DFT results

[GGA-PBEsol] cementite-type Pd3P: density = 10.20 g/cm³, states at Fermi level = 0.36 per eV per atom; vs expt.: density 10.275 g/cm³ (x-ray)
[r²SCAN] tetragonal SrHfP2 [I-42d]: density = 4.88 g/cm³, energy above competing phases = 319 meV/atom, cohesive energy = 4.81 eV/atom
[r²SCAN] tetragonal La3BiO2 [I4/mmm]: density = 7.60 g/cm³, energy above competing phases = 96 meV/atom, cohesive energy = 5.71 eV/atom, states at Fermi level = 0.63 per eV per atom
[r²SCAN] tetragonal Cs2CdSnTe4 [I-4]: density = 4.71 g/cm³, energy above competing phases = 28 meV/atom, cohesive energy = 2.64 eV/atom
[r²SCAN] tetragonal SrMoO4: density = 4.69 g/cm³, energy above competing phases = -256 meV/atom, cohesive energy = 5.90 eV/atom; vs expt.: density 4.662 g/cm³ (scheelite)
[r²SCAN] InTi3N2 [P63/mmc]: density = 6.25 g/cm³, energy above competing phases = 19 meV/atom, cohesive energy = 5.78 eV/atom, states at Fermi level = 0.54 per eV per atom
[r²SCAN] alpha-BaZn2As2 [Pnma]: density = 5.99 g/cm³, energy above competing phases = -113 meV/atom, cohesive energy = 2.98 eV/atom
[r²SCAN] rhombohedral MnPd12Cu6 [R-3]: density = 10.73 g/cm³, energy above competing phases = 27 meV/atom, cohesive energy = 4.12 eV/atom, states at Fermi level = 0.78 per eV per atom
[r²SCAN] tetragonal MgHg2CdTe4 [I-42m]: density = 6.22 g/cm³, energy above competing phases = 10 meV/atom, cohesive energy = 2.10 eV/atom
[r²SCAN+rVV10] D03 NdMg3: density = 3.59 g/cm³, energy above competing phases = -37 meV/atom, states at Fermi level = 0.44 per eV per atom
[r²SCAN] monoclinic SrY2F8 [C2/m]: density = 4.77 g/cm³, energy above competing phases = 22 meV/atom, cohesive energy = 5.94 eV/atom
[r²SCAN] orthorhombic BaCrN2 [Cmce]: density = 5.56 g/cm³, energy above competing phases = 29 meV/atom, cohesive energy = 4.75 eV/atom, states at Fermi level = 0.21 per eV per atom